Within rev-vdW-DF2//r2SCAN+rVV10, the reaction Ge2H5* → GeH2* + GeH3* (decomposition of an adsorbed fragment; the group's GeH3 moves to a surface Si atom that is bonded to its site, and its Ge atom bonds to a surface Si atom that is bonded to its site) at neighbouring atoms of two dimers in one row (Si-Ge2H5 and Si-H) on otherwise clean Si(001)-2×1 (2.36 nm² cell) (remark: r2SCAN+rVV10 missed its lab check on barriers; a state with two lone dangling bonds may have a lower, spin-polarized form) is found to have a forward activation energy of 0.31 eV and a backward reaction barrier of 0.40 eV.

Within HSE06-D3(BJ)//r2SCAN+rVV10, the reaction O-H* + SiH3(NiPr2) → O-SiH3* + HNiPr2 (SiH3(NiPr2) = (diisopropylamino)silane) on methylated a-SiO2 representing SiOCH, with surface densities of 2.8 nm⁻² for Si-CH3 and 1.4 nm⁻² for OH (1.45 nm² of surface per supercell) (remark: r2SCAN+rVV10 missed its lab check on barriers; one patch of a glass that a learned potential made; the slab may have a lower form) is found to have a reaction barrier from the adsorbed state of 0.33 eV and an apparent barrier (transition state vs. separated reactants) of -0.48 eV.